r2SCAN+rVV10 run on tetragonal KPuSe4 [P4/nbm] finished: mean Bader charge (K) = 0.81 e, mean Bader charge (Pu) = 1.71 e, mean Bader charge (Se) = -0.63 e
r²SCAN run on tetragonal SrNi2Sn2 [P4/nmm] finished: mean Bader charge (Sr) = 1.38 e, mean Bader charge (Ni) = -0.55 e, mean Bader charge (Sn) = -0.14 e
r2SCAN+U run on ScCrO4 [C2221] finished: mean Bader charge (Sc) = 2.16 e, mean Bader charge (Cr) = 2.13 e, mean Bader charge (O) = -1.07 e
r²SCAN run on monoclinic Li6Ag5Zn [C2/m] finished: mean Bader charge (Li) = 0.85 e, mean Bader charge (Ag) = -0.90 e, mean Bader charge (Zn) = -0.62 e
r2SCAN+U run on tetragonal MnCr2F8 [I-42m] finished: mean Bader charge (Mn) = 1.72 e, mean Bader charge (Cr) = 2.09 e, mean Bader charge (F) = -0.74 e
r2SCAN+rVV10 run on NaCl-type ThSb finished: mean Bader charge (Th) = 1.71 e, mean Bader charge (Sb) = -1.71 e
r²SCAN run on Fe3Ni12Pt [P4/mmm] finished: mean Bader charge (Fe) = 0.52 e, mean Bader charge (Ni) = -0.07 e, mean Bader charge (Pt) = -0.68 e
r²SCAN run on Sr2CuCrO3S [P4/nmm] finished: mean Bader charge (Sr) = 1.56 e, mean Bader charge (Cu) = 0.43 e, mean Bader charge (Cr) = 1.75 e, mean Bader charge (O) = -1.37 e, mean Bader charge (S) = -1.18 e
r2SCAN+U run on monoclinic Ag3FeV2O8 [C2/c] finished: mean Bader charge (Ag) = 0.72 e, mean Bader charge (Fe) = 2.00 e, mean Bader charge (V) = 2.26 e, mean Bader charge (O) = -1.09 e
r2SCAN+rVV10 run on monoclinic TbPaSe4 [C2/m] finished: mean Bader charge (Tb) = 1.87 e, mean Bader charge (Pa) = 2.17 e, mean Bader charge (Se) = -1.01 e
r²SCAN run on Fe3Ni2Rh3 [Immm] finished: mean Bader charge (Fe) = 0.66 e, mean Bader charge (Ni) = -0.08 e, mean Bader charge (Rh) = -0.61 e
r²SCAN run on Sc4BiSe2 [Cmcm] finished: mean Bader charge (Sc) = 1.32 e, mean Bader charge (Bi) = -1.84 e, mean Bader charge (Se) = -1.73 e